SevenNet-l3i5 (machine-learned potential) predicts that CaSnZr2O6 (space group P4/mmm) (remark: without LO-TO splitting) has a maximum zone-center phonon frequency (no LO-TO splitting) of 759 cm-1.
MACE-MPA-0 (machine-learned potential) predicts that ScPb2NbO6 (space group Pmm2) (remark: without LO-TO splitting) has a maximum zone-center phonon frequency (no LO-TO splitting) of 708 cm-1.
PET-OMat-S (machine-learned potential) gives FeMg3S8 (space group R-3) (remark: without LO-TO splitting) a maximum zone-center phonon frequency (no LO-TO splitting) of 488 cm-1.
GFN1-xTB (tight binding) gives SnGe4Si (space group C2) (remark: without LO-TO splitting) a maximum zone-center phonon frequency (no LO-TO splitting) of 366 cm-1.
PET-MAD-S 1.6 (machine-learned potential) predicts that ThPt2Si2 (space group I4/mmm) (-2.4% biaxial strain in the (100) plane) (remark: without LO-TO splitting) has a maximum zone-center phonon frequency (no LO-TO splitting) of 465 cm-1.
CHGNet 0.3.0 (machine-learned potential) gives CsCl-type LaHg (space group Pm-3m) (remark: without LO-TO splitting) a maximum zone-center phonon frequency (no LO-TO splitting) of 65 cm-1.
PBEsol predicts that antifluorite K2Se (+1.5% biaxial strain in the (001) plane) (remark: without LO-TO splitting) has a maximum zone-center phonon frequency (no LO-TO splitting) of 121 cm-1.
PBE+D3(BJ) predicts that Ga4TeSe3 (space group P3m1) (-3% biaxial strain in the (0001) plane) (remark: without LO-TO splitting) has a maximum zone-center phonon frequency (no LO-TO splitting) of 307 cm-1.
r2SCAN predicts that In4SbP3 (space group P-43m) (remark: without LO-TO splitting) has a maximum zone-center phonon frequency (no LO-TO splitting) of 303 cm-1.
PBE predicts that ordered Cd0.5Zn0.5Se (space group P-4m2) (remark: without LO-TO splitting) has a maximum zone-center phonon frequency (no LO-TO splitting) of 185 cm-1.
PBEsol gives ordered Mg0.5Zn0.5O (space group Pmn21) (remark: without LO-TO splitting) a maximum zone-center phonon frequency (no LO-TO splitting) of 584 cm-1.
PBEsol predicts that ordered Cs0.5K0.5Cl (space group R-3m) (+1% biaxial strain in the (0001) plane) (remark: without LO-TO splitting) has a maximum zone-center phonon frequency (no LO-TO splitting) of 139 cm-1.